First-principles data

With GGA-PBE, we obtain for SrSnO$_3$ (P4/mbm) an energy relative to the Pm-3m structure of -26.71 meV/atom. Calculations on PbSe (F-43m) with GGA-PBEsol (remark: doubtful: it includes the strain energy of another functional's geometry) yield an energy relative to the Pm-3m structure of 54.59 meV/atom. Calculations on PbZrO$_3$ (Pnma) with GGA-PBEsol yield an energy relative to the Pm-3m structure of -49.00 meV/atom. Calculations on cubic BaTiO$_3$ (Pm-3m) (input space group Pmmm, No. 47) with MACE-MPA-0+D3(BJ) (machine-learned potential) yield an energy relative to the Pm-3m structure of 0.00 meV/atom.